P2S3 (Pmn21) was studied in HSE06+D3(BJ), where its average volume per atom equals 23.3 Å³/atom.
ordered KSe0.5S0.5 (P63mc) (+1.5% biaxial strain in the (0001) plane) was studied in GGA-PBEsol, where its average volume per atom equals 31.6 Å³/atom.